Computed values

1. gas-phase dissociative ionization e⁻ + GaMe2(OSiH3) → GaMe(OSiH3)⁺ + CH3 + 2 e⁻: PBE0-D3(BJ)//ωB97X-D3(BJ) (remark: not checked against measurements) reaction threshold energy from thermochemistry at 0 K 9.75 eV
2. Ti/1T-PtS₂ monolayer with one upper-face S monovacancy (one Ti atom, no substrate): rev-vdW-DF2 on r2SCAN+rVV10 geometries (remark: the same calculation in r2SCAN+rVV10 missed its lab check; a lower state that displaces an atom of the sheet isn't counted) binding energy at the most stable site, relative to the free atom (positive = bound) 6.08 eV
3. Al(CH3CH(CH2)CH3)Cp adsorbed on Al-terminated Al3Ti(110): rev-vdW-DF2 (remark: this method missed its lab check; some starts fell apart, so it may be short-lived) formation energy with Al(s), CH₄(g) and H₂(g) as reference states 7.00 eV
4. intermediate of the gas-phase ligand exchange Cu(iPr-amd) + SiH3N(CH3)2 → Cu(N(CH3)2) + SiH3N(C(CH3)(NCH(CH3)2))(CH(CH3)2), singlet, with both the old and the new bonds; iPr-amd: N,N'-diisopropylacetamidinate: ωB97X-D3(BJ) length of the Cu–N bond that is cleaved in the reaction 1.91 angstrom, Mayer bond index of the Cu-N bond that the reaction cleaves 0.63, length of the Si–N bond that is cleaved in the reaction 1.94 angstrom, Mayer bond index of the Si-N bond that the reaction cleaves 0.63, Cu-N internuclear distance for the bond formed in going from reactants to products 1.97 angstrom, bond order (Mayer) of the Cu–N bond formed on going from reactants to products 0.59
5. fluorinated monoclinic HfO2(001), with 7.6 bridging F per nm², etch step *HfF2 + *O + HF(g) + HF(g) → *HfF2-F + *O-H + HF(g) (HF splitting its H-F bond over HfF2 and O, with a second HF as the proton's relay), 1.06 nm² cell: ωB97M-V//r2SCAN+rVV10 (remark: not checked against measurements; no saddle was found; the barrier from the intact adsorbed state is unknown; the surface is metastable, as it has a lower form) effective barrier including desorption, defined as the largest rise from any state to a later state 0.56 eV
6. HfO₄Si [#141], N dopant on an O site, charge +2, spin 1/2, about C1 symmetry, nucleus: Si with 3 O at 1.59 to 1.60 Å and 1 N at 1.84 Å, 1.84 Å from the atom with the most spin: DD-PBE0 on HSE06 geometries (remark: a lower, rearranged state exists; the isotropic part lacks core polarization) isotropic ²⁹Si hyperfine parameter A_iso 22.6 MHz, anisotropic ²⁹Si hyperfine constant b (A∥ = a + 2b) 0.14 MHz
7. α-cristobalite SiO₂(101) with 4.9 Q3 silanols (single Si-OH) per nm², reaction O-Zr(NMe2)3* + H → O-Zr(NMe2)2* + HNMe2 (ligand's removal by a hydrogen atom; following O-H* + Zr(NMe2)4 → O-Zr(NMe2)3* + HNMe2; the grafted Zr is bonded to one O and one OH of the surface), lateral cell area of 1.63 nm²: r2SCAN+rVV10 Bader net atomic charge on the reacting Zr atom, transition state 2.38 e, Bader net atomic charge on the reacting N atom, transition state -1.04 e, Bader net atomic charge on the reacting H atom, transition state -0.18 e
8. amorphous Al₂O₃ surface with an OH density of 7.2 nm⁻², reaction Mo(CO)6 → Mo(CO)5* + CO at a full inhibitor layer of methanesulfonic acid (bound by MeSO3H + OH* → CH3SO3* + H2O; 3.6 per nm²), less one molecule per cell,, slab cell with a surface area of 1.11 nm²: HSE06-D3(BJ)//r2SCAN+rVV10 (remark: not checked against measurements; from a constrained structure, not a true saddle; one patch of a glass that a learned potential made; the slab has a lower form) ΔETS (vs. separated reactants) 1.06 eV, reaction barrier from the adsorbed state 1.82 eV
9. amorphous InGaZnO4 of low density (4.75 g/cm³), O atom (bonded to 1 Ga and 3 Zn at 1.96 to 2.08 Å), defect-free, quenched sample 4: r2SCAN with semicore states (remark: such values missed their lab check; a learned potential made the glass) ¹⁷O C_Q 1.61 MHz
10. gas-phase dissociation GeCl2(NMe2)2⁻ → GeCl2(NMe2) + NMe2⁻: ωB97M-V//ωB97X-D3(BJ) (remark: not checked against measurements) dissociation energy at 0 K 3.45 eV
11. Sn on Se's site in free-standing monolayer 1T-SnSe2: HSE (remark: such values missed their lab check) (0/+) donor level above the valence band 0.80 eV, donor ionization energy (0/+) 0.73 eV, ε(+1/0) − E_vac -5.78 eV, acceptor ionization energy (−/0) 1.78 eV, (−/0) acceptor level below the conduction band -0.26 eV, ε(0/-1) − E_vac -4.80 eV
12. t-ZrO₂ (001) slab in vacuum (P42/nmc, 6 cation layers), indexing cell 3.6 Å × 3.6 Å × 5.2 Å, NH₃ uptake of 1 per 26 Å² per side: r2SCAN+rVV10 (remark: not checked against measurements; the film left that phase as it relaxed, and what it became depends on the search; sensitive to the arrangement of H) average bond length d of OH with 2 cation neighbors on the higher-vacuum-level side 2.17 angstrom, average Bader charge q(OH) at sites with 2 nearest-neighbour cations on the face of higher vacuum level -0.71 e
13. amorphous Ga-Zn oxide (Ga:Zn = 5:1), O atom (neighbours Ga at 1.85 Å (which has 4 O), Zn at 1.88 Å (4 O), Zn at 1.91 Å (5 O); 5.19 Å from the defect) at an O vacancy holding one H (charge 0; as H on metal; the missing O was bonded to 3 Ga; nearest metals Ga at 1.8 Å, Ga at 1.9 Å, Ga at 2.3 Å, Ga at 2.9 Å and Ga at 3.3 Å): HSE06 on r2SCAN geometries (remark: a learned potential made the glass; this form is never the stable one in HSE06) s-projected atomic spin population (PAW sphere) 0.009 electrons, p-electron spin moment of the atom within its PAW sphere 0.072 electrons
14. gas-phase dissociative ionization e⁻ + CH2=C=O → CHCO + H⁺ + 2 e⁻, parent molecule: ketene: B2GP-PLYP-D3(BJ)//ωB97X-D3(BJ) (remark: this method's mean absolute error is over its lab check's limit) reaction threshold energy from thermochemistry at 0 K 18.02 eV
15. monoclinic HfO₂(010) sandwiched between TiN(001) electrodes with an excess of 3.7 O atoms/nm², O atom (bonded to 1 Ti at 1.81 Å and 1 Hf at 1.97 Å with an angle of 122°; 2.5 Å from the defect's centre; 1.9 Å into the monoclinic HfO2(010) from the electrode's outer plane) at interstitial F (2.6 Å into the monoclinic HfO2(010) from the electrode's outer plane) in a stack: LAK ΔSCF on r2SCAN geometries (remark: atoms' shifts narrowly missed their lab check; one small model of the interface; includes a wider rearrangement of the stack; the oxide's binding energies are probably too high) O 1s CEBE (zero at EF, scale calibrated to one measured line) 529.85 eV
16. β-N₄Si₃, Hf dopant on a Si site, neutral defects at 1e20 cm⁻³: PBEsol (partly with r2SCAN force constants) + T-matrix and Boltzmann transport (remark: the same calculation in r2SCAN missed its lab check; this method makes the pure crystal's conductivity far too high) average mass-only phonon-defect scattering rate at 2 THz 7.8 ns⁻¹, average mass-only phonon-defect scattering rate at 3 THz 94 ns⁻¹, average mass-only phonon-defect scattering rate at 4 THz 390 ns⁻¹, average mass-only phonon-defect scattering rate at 6 THz 130 ns⁻¹, average mass-only phonon-defect scattering rate at 8 THz 79 ns⁻¹, average mass-only phonon-defect scattering rate at 12 THz 66 ns⁻¹
17. bare Cu2O(111), ordered monolayer of the phosphonic acid C6H7O3P (R-PO(OH)2 → RPO3H* + H*, R = phenyl, H* on a surface anion), 3.23 molecules per nm², 1 per cell: rev-vdW-DF2 (remark: this kind of calculation missed its lab check; such tilts were far too large; a non-stoichiometric surface may be more stable; includes a rearrangement of the surface) θ_tilt of the chains (vs surface normal) 38 deg
18. bare Mo(110) surface, MoO2Br2 adsorbed, slab cell with a surface area of 1.12 nm²: r2SCAN+rVV10 (remark: the adsorbed molecule has a nearly broken bond) closest Mo···Mo contact between the adsorbed molecule and the surface 2.29 angstrom, closest approach of the molecule's O to any surface Mo atom 2.05 angstrom, closest approach of the molecule's Br to any surface Mo atom 2.72 angstrom, relative lengthening of the molecule's most elongated Mo-O bond upon adsorption 23 %, q_Bader of the adsorbed molecule -2.35 e
19. heavily phosphorus-doped Si₃Ge (P-4m2, doping concentration 3.8 × 10²⁰ cm⁻³, 3.12% of the Ge sublattice), periodically doped ordered alloy, neutral impurities, r2SCAN cell parameters from before doping, excluding SOC: LAK on r2SCAN geometries (remark: the same calculation in HSE06 missed its lab check) optical mass for the same number of electrons added to the frozen bands of the undoped host 0.440 m_e, unscreened ħω_p (undoped host, rigid bands, same electron concentration) 1.09 eV
20. isolated neutral Cu–Y atom pair, lowest-energy electronic solution found, interaction potential in units of the bare nucleus–nucleus Coulomb energy: scalar-relativistic r2SCAN (remark: not checked against measurements) interatomic screening function at 1.2 Å separation 0.00326, interatomic screening function at 1.3 Å separation 0.00219, interatomic screening function at 1.4 Å separation 0.00146, interatomic screening function at 1.5 Å separation 0.000950, interatomic screening function at 1.6 Å separation 0.000602, interatomic screening function at 1.8 Å separation 0.000181
21. the reaction SiI* + H* → HI* + Si* on Si-terminated NiSi2(111): RPBE//rev-vdW-DF2 activation energy relative to the separately adsorbed reactants 0.90 eV
22. Si2N2O [Cmc21], O on N's site next to interstitial H, charge -1, spin 1/2, about C1 symmetry, nucleus: Si with 1 H at 1.47 Å, 1 O at 1.66 Å, 2 N at 1.80 to 1.81 Å and 1 Si at 2.48 Å, 2.48 Å from the atom with the most spin: r2SCAN on HSE06 geometries (remark: this charge is never the stable one; the isotropic part lacks core polarization) isotropic ²⁹Si hyperfine parameter A_iso -6.63 MHz, anisotropic ²⁹Si hyperfine constant b (A∥ = a + 2b) -15.8 MHz
23. isolated neutral Cu–Br atom pair, state: lowest found, energy reference: free atoms: scalar-relativistic PBE0 (remark: not checked against measurements) two-body interaction energy at 0.6 Å separation 897.1 eV, two-body interaction energy at 0.7 Å separation 524.4 eV, two-body interaction energy at 0.8 Å separation 294.9 eV, two-body interaction energy at 0.9 Å separation 169.1 eV, two-body interaction energy at 1 Å separation 100.3 eV, two-body interaction energy at 1.1 Å separation 60.88 eV
24. isolated neutral Ca–Tl atom pair, lowest-lying state found, taken as positive with the positive pole at Tl: scalar-relativistic r2SCAN dipole moment with the atoms 1.3 Å apart -7.14 D, dipole moment with the atoms 1.4 Å apart -1.28 D, dipole moment with the atoms 1.5 Å apart -1.68 D, dipole moment with the atoms 1.6 Å apart -1.88 D, dipole moment with the atoms 1.8 Å apart -1.98 D, dipole moment with the atoms 2 Å apart -2.22 D